(100) Ga3PAs2 surface [Imm2, No. 44], 7.9-Å-thick slab
functional: PBE
EA: 4.02 eV

(010) ZnSnAsP surface [Cc, No. 9], 12.2-Å-thick slab
functional: HSE06@PBE
EA: 4.23 eV

(110) zinc blende InN surface, 8.9-Å-thick slab
functional: PBE
EA: 4.75 eV
experimental value: InN (P63mc): electron affinity = 5.8 eV (approximate value)

cristobalite-like GeSe2 [I-42d], (110) surface, 12.2 Å film
functional: PBEsol
EA: 4.65 eV

(010) SnGe2C3 surface [Imm2, No. 44], H-terminated 20.0 Å slab
functional: PBE
EA: 2.70 eV

(101) TlGaTe2 surface [I4/mcm, No. 140], 7.9-Å-thick slab
functional: HSE06@PBE
EA: 3.69 eV

Al2AsSb [P3m1], (11-20) surface, 6.3 Å film
functional: HSE06@PBE
EA: 4.30 eV

hexagonal GaS, two-dimensional (2D) nanosheet, 1-layer-thick film
functional: PBE+D4
EA: 3.80 eV

(001) cubic SnTe surface, 9.4-Å-thick slab
functional: LDA
EA: 4.16 eV
experimental value: SnTe (Fm-3m): electron affinity = 4.2 eV (8e+20 carriers per cm³, from Al-Al2O3-SnTe junction, tunnelling)

(010) Al6As4SbP surface [Cm, No. 8], 6.1-Å-thick slab
functional: PBEsol+D3(BJ)
EA: 5.10 eV

HfTiO4 [C2/m], (100) surface, 15.4 Å film
functional: PBE
EA: 3.83 eV

HfZrP2Cl2, two-dimensional (2D) nanosheet
functional: PBE
EA: 4.62 eV

(110) 3C-AlN surface, 10.8-Å-thick slab
functional: revPBE+D3(BJ)
EA: 2.71 eV
experimental value: AlN (phase not stated): electron affinity = 1.9 eV (clean surface, approximate)

(11-20) Hf2N2S surface [P63/mmc, No. 194], 7.1-Å-thick slab
functional: revPBE
EA: 3.99 eV

WMoO6 [Amm2], sheet, 2 layers
functional: LAK
remark: doubtful
EA: 8.95 eV

(001) monoclinic LaTaO4 surface [P21/c, No. 14], 7.6-Å-thick slab
functional: revPBE
EA: 1.43 eV

LaNbO4 [I41/a], (001) surface, 11.5 Å film
functional: vdW-DF2
EA: 3.38 eV

W2MoTe3SSe2, two-dimensional (2D) nanosheet
functional: r2SCAN
remark: doubtful
EA: 3.61 eV

(11-20) Si2CGe surface [P3m1, No. 156], 6.9-Å-thick slab
functional: PBE
EA: 4.29 eV

Zn2SnO4 [Pbam], (010) surface, 14.6 Å film
functional: HSE06@PBE
EA: 4.47 eV
experimental value: Zn2SnO4 (Fd-3m): electron affinity = 4.1 eV

(11-20) Al2GaP2As surface [P3m1, No. 156], 5.9-Å-thick slab
functional: PBEsol
EA: 5.14 eV

Mg3ZnCd2Te6 [Cm], (010) surface, 20.4 Å film
functional: PBEsol
EA: 3.89 eV

BiTeI [P3m1], sheet, 1 layer
functional: LDA
remark: doubtful
EA: 4.15 eV

SnSiO4 [I41/amd], (110) surface, 9.3 Å film
functional: PBE+D3(BJ)
EA: 6.14 eV